{"formula": "BeCdO2", "sg": "I-42d", "xc": "HSE", "enthalpy of formation [eV atom⁻¹]": -1.88}
{"formula": "Sc5Ag4Al intermetallic", "sg": "P4/mmm", "xc": "r2SCAN+SOC", "enthalpy of formation [eV atom⁻¹]": -0.33}
{"formula": "Ba2MnB2O6", "sg": "C2/m", "case": "in the ferromagnetic phase", "xc": "HSE", "remark": "doubtful", "hole eff. mass (directional harmonic avg.) [m_e]": 1.533}
{"formula": "Ti4BC", "sg": "Imma", "case": "at a pressure of 16 GPa", "xc": "r²SCAN", "cell length a [Å]": 5.940, "b [Å]": 6.012, "unit-cell parameter c [Å]": 8.491, "mass density [g/cc]": 4.694, "⟨d_NN⟩ [Å]": 2.085, "shortest Ti–neighbor distance in the first coordination shell [Å]": 2.076}
{"formula": "Zr2Ti3Ge4", "sg": "P21/c", "xc": "PET-OMat-S (machine-learned potential)", "remark": "without LO-TO splitting", "ω_max(Γ) [cm-1]": 306}
{"formula": "Au3Sn intermetallic", "sg": "Fm-3m", "xc": "r²SCAN", "mass density [g/cc]": 15.23, "⟨d_NN⟩ [Å]": 2.929, "cell length a [Å]": 6.764, "average distance from the Au site to its 8 nearest neighbors [Å]": 2.929}
{"formula": "nickel vanadium oxide NiVO4", "sg": "P2/c", "xc": "BLYP", "remark": "doubtful: it includes the strain energy of another functional's geometry", "enthalpy of formation [eV atom⁻¹]": -1.81}
{"formula": "VPtAl intermetallic", "sg": "P6_3/mmc", "xc": "LDA", "density of states within about 0.2 eV of the Fermi energy [states/eV per atom]": 1.225, "largest single-site spin moment (m_max) [μ_B]": 0.000}